DFT results

wurtzite ZnS containing 50 at.% magnesium relative to total cations, 0 GPa, one Zn₂₄Mg₂₄S₄₈ quasirandom supercell, spatially uniform +P to −P switching through P6_3/mmc by r²SCAN+rVV10 (remark: this method missed its lab check; real films switch at far lower fields) => intrinsic coercive field for forward switching, from the steepest slope of the energy path 26.1 MV/cm, intrinsic switching field from the maximum slope of the energy path, backward 26.0 MV/cm
Ti substituting for one Al atom at a depth of 2.9 Å in Al-terminated NiAl(100) by rev-vdW-DF2 (remark: this method missed its lab check on pure metals; the clean slab may be magnetic) => Ti_Al defect formation energy with chemical potentials from solid Ti and solid Al 0.33 eV